Q: What does r2SCAN meta-GGA give for tetragonal Na$_2$SrTa$_2$O$_7$ [I4/mmm] (remark: without LO-TO splitting)?
A: The maximum zone-center phonon frequency (no LO-TO splitting) is 852 cm-1.

Q: What does r²SCAN+rVV10 give for tetragonal BiGa$_2$Se$_4$ [P4/nnc] (remark: without LO-TO splitting)?
A: The maximum zone-center phonon frequency (no LO-TO splitting) is 296 cm-1.

Q: What does r²SCAN+rVV10 give for monoclinic TaNbO$_2$I$_4$ [Cm] (remark: without LO-TO splitting)?
A: The maximum zone-center phonon frequency (no LO-TO splitting) is 394 cm-1.

Task: estimate the r²SCAN+rVV10 result for monoclinic ZnBeBr$_7$Cl [C2/c] (remark: without LO-TO splitting).
Answer: maximum zone-center phonon frequency (no LO-TO splitting) 606 cm-1

Q: What does r²SCAN+rVV10 give for LuYCl3 [C2/m] (remark: without LO-TO splitting)?
A: The maximum zone-center phonon frequency (no LO-TO splitting) is 272 cm-1.

Task: estimate the r2SCAN meta-GGA result for orthorhombic KLiHfTe$_3$ [Pnma] (remark: without LO-TO splitting).
Answer: maximum zone-center phonon frequency (no LO-TO splitting) 364 cm-1

Q: What does r2SCAN meta-GGA give for tetragonal sodium thioarsenate [P$\bar{4}$2$_1$c] (remark: without LO-TO splitting)?
A: The maximum zone-center phonon frequency (no LO-TO splitting) is 422 cm-1.

Task: estimate the r2SCAN meta-GGA result for RbLu2F7 [Cmmm] (remark: without LO-TO splitting).
Answer: maximum zone-center phonon frequency (no LO-TO splitting) 464 cm-1

Task: estimate the r2SCAN meta-GGA result for rhombohedral PbBeGeO$_4$ [R3] (remark: without LO-TO splitting).
Answer: maximum zone-center phonon frequency (no LO-TO splitting) 883 cm-1

Q: What does r²SCAN+rVV10 give for monoclinic Cd$_2$ZnTeO$_6$ [P2$_1$/c] (remark: without LO-TO splitting)?
A: The maximum zone-center phonon frequency (no LO-TO splitting) is 703 cm-1.

Q: What does r²SCAN+rVV10 give for orthorhombic LiCaP [Pnma] (remark: without LO-TO splitting)?
A: The maximum zone-center phonon frequency (no LO-TO splitting) is 416 cm-1.

Task: estimate the r²SCAN+rVV10 result for NaBi(IO3)4 [P21212] (remark: without LO-TO splitting).
Answer: maximum zone-center phonon frequency (no LO-TO splitting) 801 cm-1

Task: estimate the r²SCAN+rVV10 result for tetragonal barium tetrafluoroborate [I4/m] (remark: without LO-TO splitting).
Answer: maximum zone-center phonon frequency (no LO-TO splitting) 1061 cm-1

Task: estimate the r2SCAN meta-GGA result for defect chalcopyrite mercury gallium selenide [I$\bar{4}$] (remark: without LO-TO splitting).
Answer: maximum zone-center phonon frequency (no LO-TO splitting) 255 cm-1

Q: What does r2SCAN meta-GGA give for monoclinic titanium oxyfluoride [P2/m] (remark: without LO-TO splitting)?
A: The maximum zone-center phonon frequency (no LO-TO splitting) is 947 cm-1.

Task: estimate the r²SCAN+rVV10 result for trigonal Zn$_3$Ge$_2$Te$_5$ [P3m1] (remark: without LO-TO splitting).
Answer: maximum zone-center phonon frequency (no LO-TO splitting) 199 cm-1

Task: estimate the GGA-PBEsol result for tetragonal SmBiV$_2$O$_8$ [I$\bar{4}$m2] (remark: without LO-TO splitting).
Answer: maximum zone-center phonon frequency (no LO-TO splitting) 877 cm-1

Q: What does r2SCAN meta-GGA give for tetragonal strontium cyanamide [I4/mcm] (remark: without LO-TO splitting)?
A: The maximum zone-center phonon frequency (no LO-TO splitting) is 2024 cm-1.

Q: What does r2SCAN meta-GGA give for tetragonal BiPaO$_4$ [I4$_1$/amd] (remark: without LO-TO splitting)?
A: The maximum zone-center phonon frequency (no LO-TO splitting) is 633 cm-1.

Task: estimate the r2SCAN meta-GGA result for monoclinic Sb$_2$SiO$_5$ [C2/c] (remark: without LO-TO splitting).
Answer: maximum zone-center phonon frequency (no LO-TO splitting) 1072 cm-1

Q: What does r²SCAN+rVV10 give for tetragonal Cs$_2$CaCl$_4$ [I4/mmm] (remark: without LO-TO splitting)?
A: The maximum zone-center phonon frequency (no LO-TO splitting) is 301 cm-1.

Q: What does r²SCAN+rVV10 give for trigonal TlLaSnCl$_6$ [P3] (remark: without LO-TO splitting)?
A: The maximum zone-center phonon frequency (no LO-TO splitting) is 252 cm-1.

Task: estimate the r2SCAN meta-GGA result for tetragonal potassium tetrafluoroborate [P$\bar{4}$2$_1$c] (remark: without LO-TO splitting).
Answer: maximum zone-center phonon frequency (no LO-TO splitting) 1120 cm-1

Q: What does r²SCAN+rVV10 give for rhombohedral TlScSe$_2$ [R$\bar{3}$m] (remark: without LO-TO splitting)?
A: The maximum zone-center phonon frequency (no LO-TO splitting) is 271 cm-1.